crystal	case	functional	remark	Ead (negative values indicate attraction to the surface) [eV]
CH4 adsorbed on bare Ir(111)	coverage 0.98 per nm², intact	r2SCAN+rVV10	this method missed its lab check	-0.19
NH adsorbed on amorphous SiO2 with 4.1 OH per nm²	coverage 0.69 per nm², intact	ωB97M-V//r2SCAN+rVV10	the same calculation in r2SCAN+rVV10 missed its lab check; one small patch, and a learned potential made the glass; the surface is metastable, as it has a lower form; at best metastable, as a reacted form is lower in r2SCAN+rVV10	-0.33
BF3 adsorbed on amorphous HfO2 with 6.7 OH per nm²	coverage 0.84 per nm², intact	r2SCAN+rVV10	not checked against measurements; one small patch, and a learned potential made the glass; a bond of the surface opens	-2.00
N2H4 on clean NiSi(010) (Pnma setting, b the shortest axis)	non-dissociative adsorption, θ = 0.89 nm⁻²	RPBE	not checked against measurements; the thin slab distorts; the surface is metastable, as it has a lower form; at best metastable, as a reacted form is lower in r2SCAN+rVV10	-0.84